Simulation summary

| Compound | Space group | Method | Remark | Result | lab value |
|---|---|---|---|---|---|
| Zr4HfN6 | Cmcm, #63 | r2SCAN | - | resistivity times mean free path along worst axis 48.0 ×10⁻¹⁶ Ω m² | - |
| Pd3Ni4Co | I4/mmm, #139 | r2SCAN | - | colour CIELAB (L*) 87; colour CIELAB (a*) 0.00; colour CIELAB (b*) 3; colour CIELAB (C*) 3 | - |
| Cs2NaSnSb2 | Ibam | r²SCAN+rVV10 | - | unscreened plasma energy of free electrons 1.78 eV; least unscreened plasma energy over polarisations 0.24 eV; lowest plasmon 0.79 eV; interband onset 1.22 eV; width of clear window above plasmon 0.42 eV; sunlight absorbed by an opaque piece 66 % | - |
| La8RhZn2 | C2/m | r2SCAN | - | permittivity at 633 nm (ε1) -11; permittivity at 633 nm (ε2) 25 | - |
| TbPo | Fm-3m, #225 | r²SCAN+rVV10 | - | interband ε2 (3 eV) 4.9; interband ε2 (5 eV) 12 | - |
| VO2 | Pbca | r²SCAN+U | - | bulk over shear modulus 2.22; longitudinal sound speed 8.76 km/s; transverse sound speed 4.64 km/s; mean sound speed 5.19 km/s; Debye temperature 711 K; minimum lattice thermal conductivity 2.1 W/(m K) | VO2 (P21/c): Debye temperature = 700 K (calorimetric, from heat capacity at 50-100 K, vacuum adiabatic calorimetry) |
| Ti11CaO20 | P-1, #2 | r²SCAN+U | - | elastic constant (C11) 181 GPa; elastic constant (C12) 89.9 GPa; elastic constant (C13) 120 GPa; elastic constant (C22) 279 GPa; elastic constant (C23) 102 GPa; elastic constant (C33) 247 GPa | - |
| Fe9P8O32 | P-1, #2 | r²SCAN+U | - | mean electron mass 42.00 electron masses | - |
| LaCaBa2Se4 | P2/m, #10 | r²SCAN+rVV10 | - | elastic constant (C44) 43.1 GPa; elastic constant (C55) 42.0 GPa; elastic constant (C66) 29.8 GPa; elastic constant (C15) -15.8 GPa; elastic constant (C25) 16.1 GPa; elastic constant (C35) 0.0 GPa | - |
| K4Pr3NpS8 | R-3m | r²SCAN+rVV10 shifted to the HSE06 gap | 4f levels left out | calculated onset above band gap 0.06 eV; onset of direct absorption at 10 per μm 3.12 eV; direct absorption at 589 nm 3.2 per μm; efficiency of an ideal solar cell 0.5 μm thick by direct absorption 24.0 % | - |
| KS2AtO8 | C2/m, #12 | HSE06 | - | calculated least direct gap 3.92 eV; calculated band gap with spin-orbit coupling 4.05 eV; calculated least direct gap with spin-orbit coupling 4.20 eV | - |
| Sr2LaRuO6 | P21/c | r²SCAN shifted to the HSE06 gap | - | refractive index at long wavelengths 2.19; electronic permittivity 4.81; refractive index at 589 nm 2.31; birefringence at long wavelengths 0.017; birefringence at 589 nm 0.039; onset of direct absorption at 1 per μm 3.00 eV | - |
| HgLaSi | Cmcm, #63 | r2SCAN | - | resistivity times mean free path along worst axis 32.1 ×10⁻¹⁶ Ω m² | - |
| FeMnCuTe3 | P2_1/m, #11 | r²SCAN+rVV10 | metallic, and in good metals electrons carry most of the heat | bulk over shear modulus 1.76; longitudinal sound speed 2.67 km/s; transverse sound speed 1.52 km/s; mean sound speed 1.69 km/s; Debye temperature 174 K; minimum lattice thermal conductivity 0.38 W/(m K) | - |
| GaCs6Sb3 | P2_1/m, #11 | HSE06 | - | calculated least direct gap 1.35 eV; calculated band gap with spin-orbit coupling 1.16 eV; calculated least direct gap with spin-orbit coupling 1.27 eV | - |
| C38H30N2O2 | P-1, #2 | r²SCAN+rVV10 | - | electron density of states mass 8.0 m_e; effective density of conduction states at 300 K 5.7e+20 per cm³; distance to the next conduction band 1.93 eV; hole mass 9.0 m_e; hole density of states mass 8.0 m_e; effective density of valence states at 300 K 5.6e+20 per cm³ | - |